At the HSE12 level, the (010) surface of HfPd6Zn5 (Cmmm) (6.0 Å film) shows a calculated bandgap energy of 0.00 eV.
According to HISS, neutral hydrogen in an interstitial position in monoclinic Br6CuZr (C2) (32-atom simulation cell) has a calculated widest band gap in the vicinity of the Fermi level of 1.633 eV, a total magnetic moment per cell of 3 μB and a maximum site-projected spin moment of 0.598 μB.
According to vdW-DF3-opt2, monoclinic S5TeZn6 (C2) (remark: doubtful: it includes the strain energy of another functional's geometry) has a formation enthalpy of -0.79 eV per atom.
At the HSE06 level, NbV5Fe2 (I4/mmm) (remark: doubtful: it includes the strain energy of another functional's geometry) shows a formation enthalpy of 0.21 eV per atom.
At the HSE06 level, tetragonal AgGa2LaRh(100) surface (P4/nmm) (4.3 Å thick film) shows a calculated bandgap energy of 0.00 eV.
At the SCAN+rVV10 level, tetragonal F5KRb4(100) surface (I4/m) (8.8 Å thick film) shows a VBM depth below vacuum of 5.84 eV.
At the LDA level, phosphorus-site arsenic (next to 6 Cr and 3 Nb) in trigonal CrNbP (P31m) (1 in every 9 substituted) shows an electronic density of states near the Fermi level (within about 0.4 eV) of 0.741 states/eV per atom, a total magnetic moment per cell of 0.001 μB and a maximum site-projected spin moment of 0.000 μB.
At the PBEsol+DMFT level, Ga substituting for Fe in hcp Fe (P63/mmc) (1 in 36) shows a largest persistent d-electron local moment in the paramagnet of 1.701 μB and a max. instantaneous d moment of 2.375 μB.
According to r2SCAN+rVV10+SOC, trigonal HfRu3Zr2(10-10) surface (P-3m1) (11.8 Å thick film) has an electronic density of states near the Fermi level (within about 0.2 eV) of 0.427 states/eV per atom.
At the r²SCAN level, a neutral oxygen vacancy (next to 2 In and 1 Ta) in tetragonal indium tantalate (I4_1md) (24-atom simulation cell) shows an average outward movement of the atoms coordinating the defect site of -0.198 Å and a largest displacement of a host atom of 0.612 Å.
According to r²SCAN, a neutral indium vacancy in hexagonal InNi3Sn2 (P6/mmm) (36-atom simulation cell) has an average outward movement of the atoms coordinating the defect site of 0.045 Å and a largest displacement of a host atom of 0.045 Å.
According to HSE12, roterbärite (BiCuPdSe3) has a calculated lowest direct bandgap of 1.495 eV.